DFT results

compound	system	method	mean length of its Si-Si bonds to the surface before the kick [Å]	d(Si-H) within the group, prior to the kick [Å]	sum of Bader charges over the group's atoms prior to recoil [e]
initially bare Si(111), with adatoms and rest atoms (2×2), then modified (added H: 1.3 per nm²)	recoil ejection of SiH from the surface, recoil group: whole SiH, direction: outward normal, Si-Si bonds to surface: 3, depth of group's Si below highest atom: 1.49 Å, cell: 1.54 nm², temperature: 0 K	r²SCAN	2.33	1.49	0.22